Computed values

[r2SCAN+rVV10] layered hexagonal (held flat) AlN with Hf on 6.25% of the cation sites and compensating vacancies on 2.08% of the cation sites, clamped to the wurtzite phase's (0001) plane at -3% biaxial strain, one quasi-random Al44Hf3N48 cell (remark: not checked against measurements): ΔE vs. wurtzite film = 580.8 meV per formula unit
[HSE06 on r2SCAN geometries] amorphous In-Ga-O with In:Ga = 2:1, In atom (bonded to 5 O and 1 H; to 6 O without the defect; 2.18 Å from the defect) at an O vacancy holding one H (charge +1; as H on metal; the missing O was bonded to 3 In and 1 Ga; nearest metals In at 2.2 Å, In at 2.2 Å, In at 2.2 Å, Ga at 2.3 Å and Ga at 4.0 Å) (remark: such values missed their lab check, which had only other elements; a learned potential made the glass): C_Q(¹¹⁵In) = -360 MHz
[DFT (r2SCAN)] amorphous In-Ga-O with In:Ga = 1:5, O atom (bonded to 1 In and 2 Ga; 3.87 Å from the defect) at interstitial H (charge -1; as H on metal; nearest metals Ga at 1.5 Å, Ga at 2.7 Å, Ga at 2.9 Å, In at 3.2 Å and Ga at 3.3 Å) (remark: not checked against measurements; a learned potential made the glass; usually not the lowest form at this charge; includes a lasting rearrangement of the glass; without the cell's charged background, about 0.2 eV higher per unit of positive charge; with the core hole its sign may differ): initial-state contribution to the O 1s binding energy shift from the average over O atoms in the defect-free film = 0.10 eV, initial-state oxygen 1s core-electron binding energy minus that of the same atom without the defect = 0.09 eV
[hybrid DFT (HSE06)] monoclinic HfO2 (P21/c), Sc on Hf's site, charge +1, spin 1, about C1 symmetry, nucleus: O with 2 Hf at 2.16 to 2.27 Å and 1 Sc at 2.19 Å, 2.72 Å from the atom with the most spin (remark: a lower, rearranged state exists): p-orbital spin population in the atom's PAW sphere = 0.656 electrons
[HSE06 (relaxed in HSE06) + transition-state theory with r2SCAN prefactors] H-occupied O vacancy in amorphous In-Y oxide with In:Y = 5:1, averaged across sites (remark: a learned potential made the glass; not checked against measurements; in r2SCAN it would probably ionise first at some sites): log10 of the rate in Hz at 100 °C for the lowest-barrier hop that takes H off a metal and into a hydroxyl, charge +1 = -1.4, log10 of the rate in Hz at 250 °C for the lowest-barrier hop that takes H off a metal and into a hydroxyl, charge +1 = 2.8, log10 of the rate in Hz at 400 °C for the lowest-barrier hop that takes H off a metal and into a hydroxyl, charge +1 = 5.1
[HSE06 ΔSCF on r2SCAN+rVV10 geometries] (101) surface of α-cristobalite SiO2 with a single-silanol density of 4.9 nm⁻², O atom (in C3H8O2V; bonded to V) of the adsorbed product of the step O-VO(OiPr)2* → O-VHO(OiPr)* + Me2C=O (earlier: VO(OiPr)3 binds at O-H and loses OiPr as iPrOH), coverage 0.61 × 10¹⁴ cm⁻² (remark: not checked against measurements; the product may have lower forms): core-level O 1s binding-energy shift (relative to O bonded to V in gaseous VO(OiPr)3) = 0.46 eV
[RPBE on rescaled r2SCAN geometries] molybdenum (Im-3m), free-standing 1.18 nm thick (111) film, 13 layers of atoms, upper face decorated with ordered nitrogen adatoms at an areal density of 5.8 nm⁻² (remark: not checked against measurements): surface binding energy per adsorbed N atom with respect to ½ N2 (negative if favourable, not ZPE-corrected) = -1.19 eV
[DFT (r2SCAN)] Cl-for-Mo substitution at the CSL interface of tetragonal MoSi2(110) and WC-type TaN(0001) (Ta-terminated), on the highest-compression Mo site, 1 solute per 0.71 nm², 4:9 surface-cell ratio, 0.1° in-plane rotation, TaN under 2.8% and 2.5% strain (remark: not checked against measurements; an idealized interface, with no sites tried inside the TaN): segregation energy relative to a substitutional site in bulk MoSi2 (negative = favorable segregation) = -0.42 eV
[ωB97M-V//ωB97X-D3(BJ)] reaction Cr(CO)4(NH3)⁺(g) → Cr(CO)3(NH3)⁺(g) + CO(g) (remark: not checked against measurements; far from the other functionals; the double hybrid and the other functionals disagree; a ground state's spin is unsure): 0 K dissociation energy = 0.50 eV
[PBEsol ΔSCF on r2SCAN+rVV10 geometries] bare Pd(111) surface, Cl atom (in Cl3Si; bonded to Si, and to Pd of the surface) of reacted SiHCl3 (split into Cl3Si (on Pd) and H (on Pd)), coverage 0.95 × 10¹⁴ cm⁻² (remark: its lab check passed, but had no case like this; other products may be lower): Cl 2p3/2 core-level binding energy relative to EF (calibrated against one experimental peak) = 198.22 eV
[DD-RSH-CAM] ordered GeSe0.75S0.25 (P-1), Bi substituting for Se, ordered compound, not a random alloy, Wyckoff site 2i, 3 × Ge at d_avg = 2.57 Å (remark: spin-orbit coupling matters here, and is left out; may be too deep; a charge may not be stable; a less sure level; this method missed its lab check): (+1/0) level relative to the valence band maximum = 0.30 eV, (+1/0) level's depth below the conduction band minimum = 1.11 eV
[LC-ωPBE-D3(BJ)/SMD//B3LYP-D4] aqueous cleavage of the Sn-O bond of Sn(OH)3-OGa(OH)2(H2O) (a cluster model of an oxide of In, Ga, Zn or Sn, such as IGZO or ITO) by acid hydrolysis with H3O⁺, 3 additional explicit water molecules, 1 M etchant, hydrolysis (remark: this method missed its lab check; includes the metal's uptake of water; the metal may hold too few waters; forms with a further bridge, which can be much lower, were left out): ΔG of the reactant complex vs. separated reactants (25 °C) = -69.7 kJ/mol, Gibbs energy of activation Δ‡G from separated reactants (tin–oxygen bond cleavage, T = 25 °C) = -19.0 kJ/mol